DFT results

Q: What does ωB97M-V//ωB97X-D3(BJ) give for gaseous Te(SMe)2 (name: bis(methanethiolato)tellurium)?
A: The Te 5p character of the orbital vacated on vertical ionization is 77 %, the S 3p character of the orbital vacated on vertical ionization is 15 % and the hole-orbital RMS radius (vertical ionisation) is 1.9 angstrom.

Q: What does ωB97M-V//ωB97X-D3(BJ) give for gaseous TeCl(OEt) (name: chloro(ethoxo)tellurium)?
A: The Te 5p character of the orbital vacated on vertical ionization is 82 %, the Cl 3p character of the orbital vacated on vertical ionization is 11 %, the O 2p character of the orbital vacated on vertical ionization is 4 % and the hole-orbital RMS radius (vertical ionisation) is 1.7 angstrom.

Task: estimate the ωB97M-V//ωB97X-D3(BJ) result for gaseous TeH(SH) (name: hydrido(sulfanyl)tellurium).
Answer: Te 5p character of the orbital vacated on vertical ionization 94 % and hole-orbital RMS radius (vertical ionisation) 1.6 angstrom

Q: What does ωB97M-V//ωB97X-D3(BJ) give for gaseous TeI2 (name: tellurium diiodide)?
A: The Te 5p character of the orbital vacated on vertical ionization is 68 %, the I 5p character of the orbital vacated on vertical ionization is 32 % and the hole-orbital RMS radius (vertical ionisation) is 2.1 angstrom.

Task: estimate the ωB97M-V//ωB97X-D3(BJ) result for gaseous Te(NMe2)2 (name: bis(dimethylamido)tellurium).
Answer: Te 5p character of the orbital vacated on vertical ionization 95 % and hole-orbital RMS radius (vertical ionisation) 1.7 angstrom

Q: What does ωB97M-V//ωB97X-D3(BJ) give for gaseous Te(NMe2) (name: (dimethylamido)tellurium) (remark: spin-contaminated)?
A: The Te 5p character of the orbital vacated on vertical ionization is 76 %, the N 2p character of the orbital vacated on vertical ionization is 19 % and the hole-orbital RMS radius (vertical ionisation) is 1.8 angstrom.

Task: estimate the ωB97M-V//ωB97X-D3(BJ) result for gaseous Te(iPr)Cl (name: chloro(isopropyl)tellurium).
Answer: Te 5p character of the orbital vacated on vertical ionization 86 %, Cl 3p character of the orbital vacated on vertical ionization 11 % and hole-orbital RMS radius (vertical ionisation) 1.7 angstrom

Q: What does ωB97M-V//ωB97X-D3(BJ) give for gaseous TeH(OMe) (name: hydrido(methoxo)tellurium)?
A: The Te 5p character of the orbital vacated on vertical ionization is 92 %, the O 2p character of the orbital vacated on vertical ionization is 6 % and the hole-orbital RMS radius (vertical ionisation) is 1.6 angstrom.